Simulation summary

rev-vdW-DF2 run on (101) surface of α-cristobalite SiO2 with 4.9 Q³ silanols/nm², band of the skeletal bend at C bonded to two C and Si (mixed with the C-C stretch of CH bonded to two C; antisymmetric Si-O stretch of O bonded to two Si; one mode per cell) at the reacting site after the step O-H* + SiPh(OMe)3 → O-SiPh(OMe)2* + MeOH, 1.6 nm² cell (remark: not checked against measurements; the product may have lower forms) finished: per-cell infrared absorption intensity for light polarized normal to the surface = 100 km/mol
PBEsol run on clean Si(001)-2×1, band of the antisymmetric deformation of GeH3 bonded to Si (2 modes per cell) at the reacting site after the step GeH4(g) → GeH3* + H* (at the two atoms of one dimer (bare Si and bare Si)), 2.4 nm² cell (remark: not checked against measurements; the product may have lower forms; rough, from few k-points) finished: in-plane infrared intensity I_x + I_y per cell = 80 km/mol
rev-vdW-DF2 run on β-Si3N4(0001) with 6.0 NH2/nm² and 6.0 NH/nm², band of the scissor of NH2 bonded to Si (one mode per cell) at the reacting site after the step N-H* + SiMe3Cl → N-SiMe2Cl* + CH4, 1.5 nm² cell (remark: not checked against measurements; the product may have lower forms) finished: per-cell infrared absorption intensity for light polarized normal to the surface = 17 km/mol